DFT results

Compound & Space group & System & Theory & Remark & Result & experimental value \\
\hline
VW₂ & I4/mmm, tetragonal & - & HISS & - & density of states within about 0.2 eV of the Fermi level 0.414 states/eV per atom; mean Fermi velocity 7.158 10⁵ m/s & - \\
TiV2Ga3 & Cmmm & -2.4% uniaxial strain along [010] & r2SCAN meta-GGA & - & density of states within about 0.2 eV of the Fermi level 0.486 states/eV per atom; energy relative to the unstrained cell 2.916 meV/atom; uniaxial stress, positive in tension -2.657 GPa & - \\
VCo₃Se₄ & P-43m, cubic & - & DFT-LDA & - & density of states within about 0.2 eV of the Fermi level 0.602 states/eV per atom; shear modulus (Hill average) 22.91 GPa; Young's modulus (Hill average) 61.56 GPa; elastic constant C11 105.8 GPa; elastic constant C12 45.28 GPa; elastic constant C44 19.00 GPa & - \\
Sc₂FeCuCo₄C₂ & I4/mmm, tetragonal & 4 GPa & vdW-DF3-opt1 & - & density of states within about 0.2 eV of the Fermi level 0.573 states/eV per atom & - \\
Ba₂SbO₆ & Fm-3m, cubic & - & r²SCAN+rVV10 & doubtful: a missing or small moment may come from starting with too little spin, or none & density of states within about 0.2 eV of the Fermi level 1.414 states/eV per atom & - \\
BP & P-6m2 & - & r2SCAN meta-GGA & - & density of states within about 0.2 eV of the Fermi level 0.276 states/eV per atom; mean Fermi velocity 15.40 10⁵ m/s; energy relative to the zinc blende structure 1481 meV/atom & - \\
LiMn₃S₄F₂ & P-3m1, trigonal & -1% uniaxial strain parallel to [11-20] & rVV10 & - & density of states within about 0.2 eV of the Fermi level 0.380 states/eV per atom; spin polarisation near the Fermi level 65.22 %; largest spin moment on one atom 3.995 μB; energy relative to the unstrained cell 0.315 meV/atom; uniaxial stress, positive in tension -0.713 GPa & - \\
Y₄AgAl₃ & I4/mmm, tetragonal & - & r2SCAN meta-GGA & - & density of states within about 0.2 eV of the Fermi level 0.533 states/eV per atom & - \\
HfGe₂ & P6₂22, hexagonal & - & WC & - & density of states within about 0.2 eV of the Fermi level 0.372 states/eV per atom & - \\
Ag₄Pd₄Ge & I4/mmm, tetragonal & - & GGA-PBEsol & - & density of states within about 0.2 eV of the Fermi level 0.394 states/eV per atom & - \\
VMoN & P31m, trigonal & in the TiMoN lattice & r2SCAN meta-GGA & - & density of states within about 0.2 eV of the Fermi level 0.798 states/eV per atom & - \\
Ru₂CuAl₃ & Cmmm, orthorhombic & - & GGA-PBEsol & - & density of states within about 0.2 eV of the Fermi level 0.316 states/eV per atom; shear modulus (Hill average) 103.8 GPa; Young's modulus (Hill average) 262.8 GPa; Poisson's ratio (Hill average) 0.267; longitudinal speed of sound in a polycrystal 6.660 km/s; transverse speed of sound in a polycrystal 3.756 km/s & - \\
MnAlPb & I4mm & - & GGA-PBEsol & - & density of states within about 0.2 eV of the Fermi level 0.665 states/eV per atom; mean Fermi velocity 4.446 10⁵ m/s; spin polarisation near the Fermi level -38.32 %; largest spin moment on one atom 3.123 μB & - \\
SrCaGa2 & Amm2 & - & optB88-vdW & - & density of states within about 0.2 eV of the Fermi level 0.536 states/eV per atom; mean Fermi velocity 4.529 10⁵ m/s & - \\
In₄BSb₅ & R3m, rhombohedral & - & r2SCAN meta-GGA & - & density of states within about 0.2 eV of the Fermi level 0.074 states/eV per atom & - \\
Ca₂AgGa & P4/mmm, tetragonal & - & DFT-LDA & - & density of states within about 0.2 eV of the Fermi level 0.621 states/eV per atom & - \\
PbSnZn₂Te₄ & C2/m, monoclinic & - & r2SCAN meta-GGA & - & density of states within about 0.2 eV of the Fermi level 0.208 states/eV per atom & - \\
Mn₃Rh & Pm-3m, cubic & - & LDA (VWN) & - & density of states within about 0.2 eV of the Fermi level 1.475 states/eV per atom; mean Fermi velocity 3.138 10⁵ m/s & - \\
BaPd₂Sn₂ & C2/m, monoclinic & +0.8% uniaxial strain parallel to [100] & HSE06 hybrid DFT & - & density of states within about 0.2 eV of the Fermi level 0.452 states/eV per atom; energy relative to the unstrained cell 0.353 meV/atom; uniaxial stress, positive in tension 0.428 GPa & - \\
Al3BN2As2 & Cm & - & GGA-PBEsol & - & density of states within about 0.2 eV of the Fermi level 0.059 states/eV per atom; shear modulus (Hill average) 62.96 GPa; Young's modulus (Hill average) 161.3 GPa; Poisson's ratio (Hill average) 0.281; longitudinal speed of sound in a polycrystal 7.164 km/s; transverse speed of sound in a polycrystal 3.955 km/s & - \\
TiN & - & (001)-plane biaxial strain: +1.5%, cell clamped out of plane & optPBE-vdW & - & density of states within about 0.2 eV of the Fermi level 0.459 states/eV per atom; mean Fermi velocity 6.531 10⁵ m/s; Drude plasma energy (mean over directions) 7.301 eV; Drude plasma energy (in the basal plane) 7.249 eV; Drude plasma energy (along c) 7.405 eV; resistivity times mean free path, ρλ (mean over directions) 6.251 10⁻¹⁶ Ω m² & unstrained TiN (Fm-3m): plasma energy = 7 eV \\
Mg₂LuAg & F-43m, cubic & - & r2SCAN meta-GGA & - & density of states within about 0.2 eV of the Fermi level 0.532 states/eV per atom; mean Fermi velocity 5.306 10⁵ m/s; Drude plasma energy (mean over directions) 4.589 eV; resistivity times mean free path, ρλ (mean over directions) 14.96 10⁻¹⁶ Ω m² & - \\
Y₂B & R-3m, rhombohedral & - & DFT-LDA & - & density of states within about 0.2 eV of the Fermi level 1.709 states/eV per atom; mean Fermi velocity 1.867 10⁵ m/s & - \\
Zr₄AsO₂S & P-6m2, hexagonal & - & mBEEF & - & density of states within about 0.2 eV of the Fermi level 0.647 states/eV per atom & - \\
Zr4SiC2Sb & P-6m2 & - & GGA-PBEsol & - & density of states within about 0.2 eV of the Fermi level 0.437 states/eV per atom; shear modulus (Hill average) 80.39 GPa; Young's modulus (Hill average) 205.4 GPa; elastic constant C11 227.3 GPa; elastic constant C12 108.1 GPa; elastic constant C13 114.4 GPa & - \\
Ta₂ZnC & R-3m, rhombohedral & - & DFT-LDA & - & density of states within about 0.2 eV of the Fermi level 0.323 states/eV per atom; mean Fermi velocity 3.655 10⁵ m/s & - \\
Ru₂GaAl & P4/mmm, tetragonal & - & r²SCAN+rVV10 & - & density of states within about 0.2 eV of the Fermi level 0.781 states/eV per atom; mean Fermi velocity 4.751 10⁵ m/s & - \\
Ti2WAl3 & P-3m1 & - & r2SCAN meta-GGA & - & density of states within about 0.2 eV of the Fermi level 0.326 states/eV per atom; Drude plasma energy (mean over directions) 3.240 eV; Drude plasma energy (in the basal plane) 2.358 eV; Drude plasma energy (along c) 4.515 eV; resistivity times mean free path, ρλ (mean over directions) 22.65 10⁻¹⁶ Ω m²; resistivity times mean free path, ρλ (in the basal plane) 40.97 10⁻¹⁶ Ω m² & - \\
Pt₂CuZn₅ & I4/mmm, tetragonal & - & GGA-PBEsol & - & density of states within about 0.2 eV of the Fermi level 0.313 states/eV per atom & - \\
CaAuGaAl₂ & I4mm, tetragonal & - & MS2 & - & density of states within about 0.2 eV of the Fermi level 0.330 states/eV per atom & - \\
SrZn₂SiAs & I4mm, tetragonal & - & SG4 & - & density of states within about 0.2 eV of the Fermi level 0.355 states/eV per atom & - \\
ScAu2Al & Fm-3m & - & r2SCAN meta-GGA & - & density of states within about 0.2 eV of the Fermi level 0.428 states/eV per atom; mean Fermi velocity 7.392 10⁵ m/s; Drude plasma energy (mean over directions) 6.284 eV; resistivity times mean free path, ρλ (mean over directions) 10.29 10⁻¹⁶ Ω m² & - \\